PBEsol run on Tl2MnSnTe4 (I-42m) (remark: not the ground state) finished: energy of formation = -0.16 eV/atom
PET-OMat-S (machine-learned potential) run on Au6InBi5 (R32) finished: energy of formation = -0.07 eV/atom